Task: estimate the HSE06 result for skutterudite-type NiP₃ (at the r2SCAN equilibrium geometry).
Answer: Sharvin conductance per unit area through the (001) plane 0.327 ×10¹⁵ S/m², Sharvin conductance per unit area through the (110) plane 0.351 ×10¹⁵ S/m² and Sharvin conductance per unit area through the (111) plane 0.357 ×10¹⁵ S/m²

Q: What does transition-state theory with Eckart tunneling on ωB97M-V//ωB97X-D3(BJ) give for the gas-phase reaction WF6 + Si(OCH3)(OSiH3)3 → W(CH3O)F5 + SiF(OSiH3)3 (second reactant: a molecular model of a methoxy group; surface modeled: silica) (remark: not checked against measurements; part of the path wasn't followed, so the barrier may be higher)?
A: The log10 of the high-pressure-limit rate constant (cm³ molecule⁻¹ s⁻¹) at 100 °C is -24.2, the log10 of the high-pressure-limit rate constant (cm³ molecule⁻¹ s⁻¹) at 200 °C is -22.6, the log10 of the high-pressure-limit rate constant (cm³ molecule⁻¹ s⁻¹) at 300 °C is -21.6 and the log10 of the high-pressure-limit rate constant (cm³ molecule⁻¹ s⁻¹) at 400 °C is -20.8.

Q: What does r2SCAN+rVV10 give for the reaction B-O + H2O → B-OH + H-O of one molecule with one B-O bond in BPSG with an atomic ratio B:P:Si = 3:2:14 (modeled as Si₂₈B₆P₄O₇₅) (at a representative 1.37 Å B–O bond, attacked B coordinated by 3 O, leaving O by 1 B and 1 Si, B–O–Si angle 138°) (remark: not checked against measurements; the glass is a bond-switching model)?
A: The energy of the pre-reaction complex relative to the gas-phase molecule and the bare glass is -0.59 eV.

Task: estimate the optB86b-vdW on r2SCAN geometries result for a Ni-on-Nb substitution in Nb₂N (P3̄1m) (element-rich limits at μ_i = μ_i(pure element) or where a vacancy formation energy reaches zero, other compounds neglected) (remark: not checked against measurements).
Answer: heat of solution of bulk nickel at the Nb-rich limit 2.34 eV and heat of solution of bulk nickel at the N-rich limit 0.76 eV

Q: What does r2SCAN-D4/SMD//B3LYP-D4 give for the aqueous cleavage of the Si-Si bond of Si(SiH3)(OH)F-SiH3 (a cluster model of silicon) by F⁻ (3 further explicit waters, etchant at 1 mol/L, an alternative to the lowest path found, associative path) (remark: this method missed its lab check)?
A: The Gibbs free energy barrier at 25 °C (largest rise from the reactants or any preceding minimum) is 46.6 kJ mol⁻¹.

Task: estimate the HSE06 ΔSCF on r2SCAN geometries result for a substitutional B dopant adjacent to a substitutional N dopant in diamond cubic Si (charge 0, atom: N with 3 Si at 1.84 Å, part of the defect) (remark: such values missed their lab check; one k-point can split like atoms by about 0.3 eV).
Answer: N 1s BE shift referenced to the nitrogen-on-silicon defect with charge -1 0.69 eV

Q: What does r2SCAN give for an O atom (bonded to 3 In and 1 Zn; 2.79 Å from the defect) at interstitial H (charge -1; as H on metal; nearest metals Zn at 1.7 Å, Zn at 1.7 Å, Ga at 2.8 Å, Zn at 3.0 Å and In at 3.1 Å) in amorphous In-Ga-Zn oxide (In:Ga:Zn = 5:1:6) (remark: not checked against measurements; a learned potential made the glass; usually not the lowest form at this charge; without the cell's charged background, about 0.2 eV higher per unit of positive charge; with the core hole its sign may differ)?
A: The initial-state O 1s binding energy relative to the average for oxygen in the defect-free film is 0.04 eV and the initial-state O 1s core-level shift (CLS) from the same atom's binding energy in the pristine structure is -0.28 eV.

Task: estimate the r2SCAN+rVV10 result for a surface O atom (bonded to 2 Ga, and to Mo of the adsorbate; 0.1 Å above the adsorbate-free surface's top heavy atom) beside the adsorbed product of the step MoO2Cl2 → MoO2Cl* + Cl* on bare β-Ga₂O₃ (010) surface (adsorbate coverage of 0.73 per nm²) (remark: the surface is metastable, as it has a lower form; the product may have lower forms).
Answer: d_min(O–Ga) 1.90 angstrom, largest bond length d(O–Ga) 2.12 angstrom and interatomic distance of the O-Mo bond (substrate to adsorbate) 1.94 angstrom

Q: What does rev-vdW-DF2 give for CH₃C(C)CHC(CH₃)CH₂O on the (101̄1) surface of ruthenium (remark: this method missed its lab check)?
A: The formation energy referenced to gas-phase CH₄, H₂O and H₂ is 4.48 eV.

Task: estimate the r2SCAN+rVV10 result for a free-standing (010) film of 8 cation layers cut from polar orthorhombic (Pca21) HfO2 (polar axis c, with 2 × (O replaced by 2 F) on each face per 26 Å² cell) (remark: not checked against measurements).
Answer: surface stress component parallel to the 5.04 Å lattice vector (positive = tensile) 1.06 N/m, transverse surface stress (90° to the 5.04 Å cell axis, tensile > 0) 2.33 N/m and abs. shear surface stress (along the 5.04 Å cell axis) 0.01 N/m

Task: estimate the rev-vdW-DF2 result for SiH₂N(C(CH₃)(NCH₃))(CH₃)* → SiHN(C(CH₃)(NCH₃))(CH₃)* + H* on the Cu(111) surface (remark: this method missed its lab check).
Answer: barrier height from the adsorbed reactant to the transition state 0.55 eV

Q: What does rev-vdW-DF2 give for Rh(110) with one Rh atom 4.0 Å below the surface replaced by C (optimized geometry has C off its nominal site)?
A: The height of C relative to the top atomic plane of the clean surface is -5.18 angstrom, the distance of C from the ideal lattice position is 1.77 angstrom, the shortest d(C–Rh) is 1.96 angstrom, the Bader net atomic charge Q(C) is -0.44 e and the largest atomic displacement in the host lattice is 0.11 angstrom.

Q: What does rev-vdW-DF2 give for Ni(acac) adsorbed on Al/Ni-terminated NiAl(110) precovered with 6.4 O per nm² (0.94 nm² cell, acac: acetylacetonate) (remark: this method missed its lab check on clean surfaces; the surface itself rearranges; the search may have missed a lower arrangement of the layer)?
A: The E_f (vs. Ni(s), CH₄(g), H₂O(g), H₂(g)) is 4.31 eV and the shift in adsorption energy vs. the clean surface (positive if weaker) is -0.40 eV.

Task: estimate the r2SCAN+rVV10 result for adsorbed AlCl₃ on clean RuAl(110) (coverage 1.00 × 10¹⁴ cm⁻², molecular state) (remark: this method missed its lab check; at best metastable, as a reacted form is lower in r2SCAN+rVV10).
Answer: adsorption energy using one-half the total energy of free Al₂Cl₆ as the zero -1.86 eV

Q: What does transition-state theory on r2SCAN+rVV10 give for (cyclopentadienyl)tris(dimethylamido)hafnium adsorbed on a full inhibitor layer of CF3COOH (bound by CF3COOH + NH2* → C2O2F3* + NH3; 3.4 per nm²), less one molecule per cell, on amorphous Si3N4 with 4.3 NH2 and 4.3 NH per nm² (1.16 nm² cell) (remark: not checked against measurements; one patch of a glass that a learned potential made; the slab has a lower form; with estimated vibrations)?
A: The Arrhenius activation energy of molecular desorption at 250 °C is 0.92 eV, the log10 of the prefactor of molecular desorption in s⁻¹ at 250 °C is 19.1, the lg(k_des/s⁻¹), molecular desorption, T = 150 °C is 8.1, the lg(k_des/s⁻¹), molecular desorption, T = 250 °C is 10.3 and the lg(k_des/s⁻¹), molecular desorption, T = 350 °C is 11.7.

Q: What does r2SCAN give for wurtzite Al₀.₆₇Sc₀.₃₃N co-doped with Si on 8.33% of cation sites and C on 8.33% of anion sites (zero pressure, one Al₂₈Sc₁₆Si₄C₄N₄₄ SQS)?
A: The static relative permittivity ε_r normal to c at constant strain is 9.98 and the low-frequency dielectric constant for E ∥ c, clamped cell is 14.53.